First-principles data

| crystal | space group | system | method | formation energy [eV] |
|---|---|---|---|---|
| Nb2CuC | P63/mmc | neutral Cu vacancy, 32-atom cell, from the pure elements | r2SCAN | 1.19 |